Calculated properties

a mean-field microkinetic model on optB88-vdW//rev-vdW-DF2 (worse than guessing on published processes) gives Ni2Al3 ALD (thermal, substrate: Al-terminated Ni2Al3(10-11), pulse 1: Ni(acetylacetonate)2, pulse 2: Al(CH3)3) (doses: 10 Pa for 2 s then 100 Pa for 10 s, with 5 s purges, acac: acetylacetonate) (remark: this model missed its lab check; the precursor already loosens a ligand as it lands; the model has no sink for the precursor's carbon, so any that stays limits growth; no growth of Ni2Al3, with solid C favoured; that may be false, as this functional puts deposition too far uphill) a net Al growth per cycle at 200 °C of 0.00 atoms/nm², a net Ni growth per cycle at 200 °C of 0.00 atoms/nm², a net Al growth per cycle at 300 °C of 0.00 atoms/nm² and a net Ni growth per cycle at 300 °C of 0.00 atoms/nm².